Crystal; System; Functional; Remark; log10 of the equilibrium fractional coverage by the intact molecule at 250 °C, ignoring reactions
amorphous SiO2 with 4.1 OH per nm²; "tetrakis(dimethylamido)zirconium adsorbed on a full inhibitor layer of bis(dimethylamino)dimethylsilane (bound by SiMe2(NMe2)2 + H* → SiC4H12N* + C2H7N; 2.1 per nm²), 1.45 nm² cell, gas at 10 Pa"; transition-state theory on optB88-vdW//r²SCAN+rVV10; "not checked against measurements; one patch of a glass that a learned potential made; the slab has a lower form; with estimated vibrations"; -6.3